Simulation summary

CoNi4Si10 (cobalt nickel silicide) (space group I4/m), (101) facet, 9.1 Å film; DFT (r2SCAN); work function φ: 5.01 eV
RbKS (rubidium potassium sulfide) (space group Pnma), (110) facet, 10.6 Å film; N12-SX; IP: 3.35 eV
hafnium diboride, thin film exposing the (10-11) face, about 15 Å thick, with V for the outermost Hf; DFT (PBEsol); mean nearest-neighbour (NN) spacing: 1.990 Å; thickness between the outermost atoms: 13.16 Å; minimum distance d_min from a substitution site to any atom in the rest of the slab: 2.230 Å
(100) Sc2Mn2CSi2 surface (space group I4/mmm), 7.5 Å film; r2SCAN+rVV10 (remark: doubtful: it includes the strain energy of another functional's geometry); surface energy γ: 1.81 J/m2
ordered Zr0.75Ti0.25NiGe (space group P-43m); hybrid DFT (HSE06); density: 7.252 g/cm³; mean nearest-neighbour (NN) spacing: 2.485 Å; unit-cell edge length a: 5.788 Å; mean interatomic distance between titanium and its 4 nearest neighbouring atoms: 2.442 Å; mean interatomic distance between zirconium and its 4 nearest neighbouring atoms: 2.528 Å
CsMgAgSe2 (cesium magnesium silver selenide) (space group C2/m), neutral silver antisite on the magnesium site (Ag(Mg)), 30-atom cell; DFT (r2SCAN); avg. 1NN radial relaxation around the defect (+ outward, − inward): 0.085 Å; maximum atomic displacement in the host lattice: 0.188 Å
BaMo2F8 (barium molybdenum fluoride) (space group Immm), (010) facet, 12.5 Å film; hybrid DFT (HSE06) (remark: not the ground state); electron affinity χ: 3.04 eV
Sn6B3O9Br2Cl (space group R3); hybrid DFT (HSE06); formation enthalpy: -1.65 eV/atom
BeZn8Te9 (beryllium zinc telluride) (space group Cm), middle pair; hybrid DFT (HSE06); calculated largest energy gap near the Fermi level: 2.399 eV; calculated energy of the lowest unoccupied state relative to the highest occupied state: 2.399 eV; pairwise interaction energy ΔE_int (positive = repulsive): -0.056 eV
L12 TiAl3 (space group Pm-3m), Ta substituting for Ti, 1 in 8; DFT (PBEsol) (remark: doubtful); ΔE_sub: 0.87 eV
Hf2SnS4Se2 (space group Cm), sheet, 2 layers; HSE06+D3 (remark: doubtful); IP: 6.61 eV
Au-Cu-Zn compound AuCu2Zn, thin film exposing the (110) face, about 9 Å thick ({101} on the underlying tetragonal axes); r2SCAN-L; work function φ: 4.79 eV
Zr-Au-Al compound ZrAu2Al2 (space group P4/nmm), (100) facet, 4.1 Å film; DFT (r2SCAN); work function φ: 4.24 eV
Rb2LiCrBr6 (space group P-3m1); PET-OMat-S+D3(BJ) (machine-learned potential); Voigt–Reuss–Hill shear modulus: 5.13 GPa; Young's modulus (Voigt–Reuss–Hill average): 13.86 GPa; second-order elastic constant C11: 32.63 GPa; second-order elastic constant C12: 10.59 GPa; second-order elastic constant C13: 3.89 GPa; second-order elastic constant C33: 37.10 GPa
Cr-Pd-Au compound CrPd3Au2 (space group P2/m), chromium-site iron (Fe(Cr)), 1 in 4; DFT (r2SCAN); mean density of states in a window of roughly ±0.4 eV centred on EF: 0.744 states/eV per atom; spin polarization near the Fermi level: -24.35 %; total spin magnetic moment of the cell: 0.445 Bohr magnetons; maximum local spin moment: 3.607 Bohr magnetons
SnGe2Si9 (space group Cm), tin-site bismuth (Bi(Sn)), 1 in 4; WC; calculated largest energy gap near the Fermi level: 0.266 eV; calculated energy of the lowest unoccupied state relative to the highest occupied state: 0.000 eV
P2S7 (space group P-1); r2SCAN+D3(BJ); calculated largest energy gap near the Fermi level: 2.053 eV; calculated energy of the lowest unoccupied state relative to the highest occupied state: 2.053 eV
Cs3CuF6 (space group P-1); PBEsol+U+D3(BJ); maximum local spin moment: 1.105 Bohr magnetons
VIr2 (space group I41/amd); DFT (r2SCAN); unit-cell edge length a: 3.786 Å; c lattice constant: 23.15 Å; density: 17.43 g/cm³; mean nearest-neighbour (NN) spacing: 2.665 Å; minimum interatomic distance: 2.659 Å
Ir-Rh compound Ir2Rh (space group P-3m1), (0001) facet, 13.2 Å film; HISS (remark: doubtful: it includes the strain energy of another functional's geometry); surface energy γ: 2.78 J/m2
Cd6SSe2Te3 (space group P-4m2), neutral cadmium vacancy (V(Cd)) (site 1 of 3), 24-atom cell; hybrid DFT (HSE06) (remark: doubtful: the cell, or its vacuum, may be too small for this result); calculated largest energy gap near the Fermi level: 1.642 eV; calculated energy of the lowest unoccupied state relative to the highest occupied state: 1.642 eV
gallium(II) sulfide (space group R-3m), sulfur-site vanadium, 7.14% V; r2SCAN+D3(BJ); total spin magnetic moment of the cell: 5 Bohr magnetons; maximum local spin moment: 3.224 Bohr magnetons
Zr3Ta2AlC2 (zirconium tantalum aluminum carbide) (space group P3m1), (11-20) facet, 7.9 Å film; DFT (PBEsol); work function φ: 3.34 eV
Mn-Au-Zn compound MnAuZn6 (space group P4/mmm); DFT (r2SCAN); unit-cell edge length a: 3.983 Å; c lattice constant: 7.238 Å